Calculated properties

## Bi2ZnPt7P2 (I4/mmm)
DFT (r2SCAN) results
unscreened free-carrier plasma energy ħω_p: 4.39 eV
smallest principal value of unscreened ħω_p: 3.16 eV
energy of the lowest plasmon mode: 16.30 eV
localised surface plasmon Q factor (−ε_1/ε_2) for 633 nm light: 0.33
solar absorptance at zero transmittance: 35 %
luminous transmittance of a 10 nm thick film: 17 %

## Pd2RhLa2 (Amm2)
DFT (r2SCAN) results
unscreened free-carrier plasma energy ħω_p: 3.74 eV
smallest principal value of unscreened ħω_p: 3.28 eV
energy of the lowest plasmon mode: 10.96 eV
solar absorptance at zero transmittance: 47 %
luminous transmittance of a 10 nm thick film: 26 %
bandwidth of hyperbolic dispersion: 0.00 eV

## IrNi3La3 (Cmcm)
DFT (r2SCAN) results
unscreened free-carrier plasma energy ħω_p: 2.40 eV
smallest principal value of unscreened ħω_p: 2.11 eV
energy of the lowest plasmon mode: 10.75 eV
solar absorptance at zero transmittance: 42 %
luminous transmittance of a 10 nm thick film: 19 %
bandwidth of hyperbolic dispersion: 0.00 eV

## Pd2GeSi (P21/m)
DFT (r2SCAN) results
unscreened free-carrier plasma energy ħω_p: 5.24 eV
smallest principal value of unscreened ħω_p: 4.74 eV
energy of the lowest plasmon mode: 18.39 eV
solar absorptance at zero transmittance: 43 %
luminous transmittance of a 10 nm thick film: 22 %
bandwidth of hyperbolic dispersion: 0.00 eV

## Pt5Pd5Ba2 (Pmmm)
DFT (r2SCAN) results
unscreened free-carrier plasma energy ħω_p: 4.25 eV
smallest principal value of unscreened ħω_p: 3.56 eV
localised surface plasmon Q factor (−ε_1/ε_2) for 633 nm light: 0.24
solar absorptance at zero transmittance: 37 %
luminous transmittance of a 10 nm thick film: 21 %
bandwidth of hyperbolic dispersion: 0.00 eV

## AlCuTb (P-62m)
DFT (r2SCAN) results
unscreened free-carrier plasma energy ħω_p: 3.59 eV
smallest principal value of unscreened ħω_p: 3.20 eV
energy of the lowest plasmon mode: 14.36 eV
solar absorptance at zero transmittance: 43 %
luminous transmittance of a 10 nm thick film: 24 %
bandwidth of hyperbolic dispersion: 0.00 eV

## Al7MgLa8O24 (Pm-3m)
DFT (r2SCAN) results
unscreened free-carrier plasma energy ħω_p: 1.27 eV
energy of the lowest plasmon mode: 0.70 eV
transparency window width above the plasmon energy: 4.32 eV
solar absorptance at zero transmittance: 88 %
luminous transmittance of a 10 nm thick film: 96 %
mean imaginary dielectric constant ε₂ due to interband transitions at wavelengths of 800 to 2500 nm: 0.30

## YMg4Pd5 (P4/mmm)
DFT (r2SCAN) results
unscreened free-carrier plasma energy ħω_p: 5.74 eV
smallest principal value of unscreened ħω_p: 5.58 eV
energy of the lowest plasmon mode: 12.25 eV
localised surface plasmon Q factor (−ε_1/ε_2) for 633 nm light: 0.98
solar absorptance at zero transmittance: 27 %
luminous transmittance of a 10 nm thick film: 40 %

## Al2Ru2SrB (P4/mmm)
DFT (r2SCAN) results
unscreened free-carrier plasma energy ħω_p: 3.85 eV
smallest principal value of unscreened ħω_p: 3.72 eV
energy of the lowest plasmon mode: 15.31 eV
solar absorptance at zero transmittance: 55 %
luminous transmittance of a 10 nm thick film: 42 %
bandwidth of hyperbolic dispersion: 0.00 eV

## Pt4RhW (Pmmm)
DFT (r2SCAN) results
unscreened free-carrier plasma energy ħω_p: 5.32 eV
smallest principal value of unscreened ħω_p: 3.38 eV
localised surface plasmon Q factor (−ε_1/ε_2) for 633 nm light: 0.22
solar absorptance at zero transmittance: 29 %
luminous transmittance of a 10 nm thick film: 10 %
bandwidth of hyperbolic dispersion: 0.00 eV

## Pt3Rh5 (Cmmm)
DFT (r2SCAN) results
unscreened free-carrier plasma energy ħω_p: 7.88 eV
smallest principal value of unscreened ħω_p: 7.48 eV
localised surface plasmon Q factor (−ε_1/ε_2) for 633 nm light: 1.1
solar absorptance at zero transmittance: 17 %
luminous transmittance of a 10 nm thick film: 12 %
bandwidth of hyperbolic dispersion: 0.00 eV

## Zr2Co (Cmcm)
DFT (r2SCAN) results
unscreened free-carrier plasma energy ħω_p: 3.86 eV
smallest principal value of unscreened ħω_p: 3.25 eV
energy of the lowest plasmon mode: 16.76 eV
solar absorptance at zero transmittance: 40 %
luminous transmittance of a 10 nm thick film: 17 %
bandwidth of hyperbolic dispersion: 0.00 eV

## Ga4InAu (C2/m)
DFT (r2SCAN) results
unscreened free-carrier plasma energy ħω_p: 6.91 eV
smallest principal value of unscreened ħω_p: 5.50 eV
energy of the lowest plasmon mode: 13.37 eV
localised surface plasmon Q factor (−ε_1/ε_2) for 633 nm light: 1.4
solar absorptance at zero transmittance: 17 %
luminous transmittance of a 10 nm thick film: 12 %

## Ti2Co3Pt3 (Pmmm)
DFT (r2SCAN) results
unscreened free-carrier plasma energy ħω_p: 3.36 eV
smallest principal value of unscreened ħω_p: 2.66 eV
energy of the lowest plasmon mode: 11.76 eV
solar absorptance at zero transmittance: 39 %
luminous transmittance of a 10 nm thick film: 8 %
bandwidth of hyperbolic dispersion: 0.00 eV

## Zr2TeSe (P4mm)
DFT (r2SCAN) results
unscreened free-carrier plasma energy ħω_p: 2.01 eV
smallest principal value of unscreened ħω_p: 0.73 eV
energy of the lowest plasmon mode: 18.59 eV
solar absorptance at zero transmittance: 52 %
luminous transmittance of a 10 nm thick film: 29 %
bandwidth of hyperbolic dispersion: 0.00 eV

## Sn4Pt2Pd (R-3m)
DFT (r2SCAN) results
unscreened free-carrier plasma energy ħω_p: 6.21 eV
smallest principal value of unscreened ħω_p: 4.41 eV
energy of the lowest plasmon mode: 14.64 eV
localised surface plasmon Q factor (−ε_1/ε_2) for 633 nm light: 0.29
solar absorptance at zero transmittance: 35 %
luminous transmittance of a 10 nm thick film: 27 %

## ScP2S6 (R3)
r2SCAN+rVV10 results
unscreened free-carrier plasma energy ħω_p: 1.26 eV
smallest principal value of unscreened ħω_p: 0.81 eV
energy of the lowest plasmon mode: 19.25 eV
solar absorptance at zero transmittance: 80 %
luminous transmittance of a 10 nm thick film: 87 %
bandwidth of hyperbolic dispersion: 0.00 eV

## antiperovskite AgFe3N
DFT (r2SCAN) results
unscreened free-carrier plasma energy ħω_p: 3.25 eV
solar absorptance at zero transmittance: 48 %
luminous transmittance of a 10 nm thick film: 29 %
mean imaginary dielectric constant ε₂ due to interband transitions at wavelengths of 800 to 2500 nm: 26

## LaRuIn (C2/m)
DFT (r2SCAN) results
unscreened free-carrier plasma energy ħω_p: 2.90 eV
smallest principal value of unscreened ħω_p: 1.96 eV
energy of the lowest plasmon mode: 11.41 eV
solar absorptance at zero transmittance: 47 %
luminous transmittance of a 10 nm thick film: 27 %
bandwidth of hyperbolic dispersion: 0.00 eV

## HfNb2C3 (Immm)
DFT (r2SCAN) results
unscreened free-carrier plasma energy ħω_p: 6.11 eV
smallest principal value of unscreened ħω_p: 5.37 eV
energy of the lowest plasmon mode: 11.02 eV
localised surface plasmon Q factor (−ε_1/ε_2) for 633 nm light: 0.05
solar absorptance at zero transmittance: 44 %
luminous transmittance of a 10 nm thick film: 50 %

## Ni7Co (P-6m2)
DFT (r2SCAN) results
unscreened free-carrier plasma energy ħω_p: 6.39 eV
localised surface plasmon Q factor (−ε_1/ε_2) for 633 nm light: 0.70
solar absorptance at zero transmittance: 27 %
luminous transmittance of a 10 nm thick film: 18 %
bandwidth of hyperbolic dispersion: 0.00 eV
mean imaginary dielectric constant ε₂ due to interband transitions at wavelengths of 800 to 2500 nm: 36

## In2Pt7MgP2 (I4/mmm)
DFT (r2SCAN) results
unscreened free-carrier plasma energy ħω_p: 3.92 eV
smallest principal value of unscreened ħω_p: 3.06 eV
energy of the lowest plasmon mode: 15.45 eV
localised surface plasmon Q factor (−ε_1/ε_2) for 633 nm light: 0.22
solar absorptance at zero transmittance: 35 %
luminous transmittance of a 10 nm thick film: 20 %

## Sc3La2 (R-3m)
DFT (r2SCAN) results
unscreened free-carrier plasma energy ħω_p: 2.72 eV
smallest principal value of unscreened ħω_p: 1.83 eV
energy of the lowest plasmon mode: 11.40 eV
localised surface plasmon Q factor (−ε_1/ε_2) for 633 nm light: 0.44
solar absorptance at zero transmittance: 33 %
luminous transmittance of a 10 nm thick film: 19 %

## Y2Ir2Sn (C2/c)
DFT (r2SCAN) results
unscreened free-carrier plasma energy ħω_p: 2.58 eV
smallest principal value of unscreened ħω_p: 2.25 eV
energy of the lowest plasmon mode: 13.91 eV
solar absorptance at zero transmittance: 48 %
luminous transmittance of a 10 nm thick film: 29 %
bandwidth of hyperbolic dispersion: 0.00 eV

## Al2InSc (P4/mmm)
DFT (r2SCAN) results
unscreened free-carrier plasma energy ħω_p: 5.78 eV
smallest principal value of unscreened ħω_p: 5.61 eV
energy of the lowest plasmon mode: 14.04 eV
solar absorptance at zero transmittance: 39 %
luminous transmittance of a 10 nm thick film: 11 %
bandwidth of hyperbolic dispersion: 0.00 eV

## Sr2Rh5Sn4 (Fmmm)
DFT (r2SCAN) results
unscreened free-carrier plasma energy ħω_p: 3.36 eV
smallest principal value of unscreened ħω_p: 1.98 eV
energy of the lowest plasmon mode: 11.73 eV
localised surface plasmon Q factor (−ε_1/ε_2) for 633 nm light: 0.19
solar absorptance at zero transmittance: 45 %
luminous transmittance of a 10 nm thick film: 37 %

## CoCrTi2 (Fm-3m)
DFT (r2SCAN) results
unscreened free-carrier plasma energy ħω_p: 4.89 eV
energy of the lowest plasmon mode: 15.90 eV
localised surface plasmon Q factor (−ε_1/ε_2) for 633 nm light: 0.21
solar absorptance at zero transmittance: 43 %
luminous transmittance of a 10 nm thick film: 25 %
mean imaginary dielectric constant ε₂ due to interband transitions at wavelengths of 800 to 2500 nm: 31

## Zr2YN3 (P-3m1)
DFT (r2SCAN) results
unscreened free-carrier plasma energy ħω_p: 6.19 eV
smallest principal value of unscreened ħω_p: 5.40 eV
energy of the lowest plasmon mode: 2.62 eV
transparency window width above the plasmon energy: 0.11 eV
localised surface plasmon Q factor (−ε_1/ε_2) for 633 nm light: 4.2
solar absorptance at zero transmittance: 24 %

## Ho3Cu4Si4 (Immm)
DFT (r2SCAN) results
unscreened free-carrier plasma energy ħω_p: 3.19 eV
smallest principal value of unscreened ħω_p: 2.46 eV
energy of the lowest plasmon mode: 16.17 eV
solar absorptance at zero transmittance: 51 %
luminous transmittance of a 10 nm thick film: 26 %
bandwidth of hyperbolic dispersion: 0.00 eV

## BiPd2Cs (Pmmn)
r2SCAN+rVV10 results
unscreened free-carrier plasma energy ħω_p: 3.99 eV
smallest principal value of unscreened ħω_p: 0.67 eV
energy of the lowest plasmon mode: 17.67 eV
solar absorptance at zero transmittance: 55 %
luminous transmittance of a 10 nm thick film: 53 %
bandwidth of hyperbolic dispersion: 1.47 eV

## Pt3ThSi (I4mm)
DFT (r2SCAN) results
unscreened free-carrier plasma energy ħω_p: 3.56 eV
smallest principal value of unscreened ħω_p: 3.47 eV
energy of the lowest plasmon mode: 14.99 eV
solar absorptance at zero transmittance: 45 %
luminous transmittance of a 10 nm thick film: 30 %
bandwidth of hyperbolic dispersion: 0.00 eV

## SrCu5P3 (Cmcm)
DFT (r2SCAN) results
unscreened free-carrier plasma energy ħω_p: 3.45 eV
smallest principal value of unscreened ħω_p: 2.24 eV
energy of the lowest plasmon mode: 16.15 eV
solar absorptance at zero transmittance: 53 %
luminous transmittance of a 10 nm thick film: 38 %
bandwidth of hyperbolic dispersion: 0.00 eV